Simulation summary

r²SCAN predicts that Al6ZnSiN8 in No. 111 has an average volume per atom of 10.4 Å³ per atom.
SCAN gives Ta2Hf in No. 187 (on the lattice of HfZr2) a calculated E_g of 0.00 eV.
HSE gives Ge3SeTe2 in No. 71 a calculated minimum direct band gap of 0.420 eV.
GGA-PBEsol predicts that Cu3TaS3Se in R3m has a calculated E_g of 1.77 eV.